DFT results

Compound, Space group, Functional, Theoretical minimum direct energy gap [eV], measured
orthorhombic Ge1 Te1, Cmc21, HSE06, 1.41, -
CuPt-ordered Ga2AsP, -, HSE06, 1.86, "GaP0.5As0.5 (alloy, F-43m): smallest direct gap 2.04 eV (polycrystal, 1e+17 carriers per cm³, 300 K, electroreflectance)"